FeCo4Sn5 [P4/mmm]
functional: DFT-PBEsol
remark: doubtful: two programs disagree under PBEsol
RI at 589 nm: 2.296
Im(ñ) at 589 nm: 2.691
RI at 193 nm: 1.319
Im(ñ) at 193 nm: 3.005

orthorhombic Pb3CdSe4 [Amm2], at 4 GPa
functional: M08-SO
remark: doubtful
RI at 589 nm: 3.496
Im(ñ) at 589 nm: 0.000

tetragonal Sr3TiFe2O9 [P4/mmm], +1.6% uniaxial strain parallel to [110]
functional: DFT-PBEsol
RI at 589 nm: 2.360
RI at 193 nm: 1.544
Im(ñ) at 193 nm: 0.561

Nb [Im-3m], +1.6% biaxial strain in the (110) plane, other dimensions held
functional: DFT-r2SCAN
remark: doubtful: two programs disagree under PBEsol
RI at 589 nm: 3.030
experiment: unstrained Nb (Im-3m): refractive index 2.82 (at 633 nm)

orthorhombic TiAu3 [Pmmn]
functional: DFT-PBEsol
remark: doubtful: two programs disagree under PBEsol
RI at 589 nm: 3.236
Im(ñ) at 589 nm: 2.444
RI at 193 nm: 1.036
Im(ñ) at 193 nm: 2.023

tetragonal ordered Nb0.375Ta0.625 [P4/mmm]
functional: r²SCAN+rVV10
RI at 589 nm: 2.231
RI at 193 nm: 1.009
Im(ñ) at 193 nm: 3.120

CoPdAs [F-43m]
functional: DFT-PBEsol
remark: doubtful: two programs disagree under PBEsol
RI at 589 nm: 2.658
RI at 193 nm: 2.134

orthorhombic PbGe2SSe2 [Imm2], at 6 GPa
functional: LAK
remark: doubtful
RI at 589 nm: 4.886